hcp Os twin boundary with twin plane (31-43) by r²SCAN -> shortest Os-Os distance 2.34 Å